Formula & Space group & System & Theory & Remark & Calculated bandgap energy [eV] \\
\hline
Ta$_3$Nb$_3$Cd$_3$Ag & Amm2, #38 & - & HSE06 hybrid DFT & - & 0.00 \\
RbK2Br3 & P-3m1 & - & HSE06 hybrid DFT & - & 5.47 \\
L12 CrPd$_3$ & - & +6.75% [110]/[001] shear strain & BLYP & not the ground state & 0.00 \\
YAuSO & Cm, #8 & - & HSE06 hybrid DFT & - & 2.57 \\